Calculated properties

monoclinic AuAgTe in C2/m | r2SCAN+rVV10 | Au-site V_zz -32.3 ×10²¹ V/m² | quadrupole asymmetry parameter for gold 0.30 | unsigned quadrupole coupling constant (QCC) of Au 428 MHz | highest-frequency Au NQR line 217 MHz
trigonal Ga2Au2MgY in P-3m1 | r2SCAN meta-GGA | Au-site V_zz 22.6 ×10²¹ V/m² | quadrupole asymmetry parameter for gold 0.00 | unsigned quadrupole coupling constant (QCC) of Au 299 MHz